First-principles data

compound, space group, functional, remark, largest atomic moment [μB], magnetisation [T], size of the spin polarisation at Fermi level [%], lead of parallel spins over the best other order [meV per magnetic atom]
Y5Si4, Pnma, r²SCAN, the magnetic order is undecided, 0.26, 0.13, 8, 3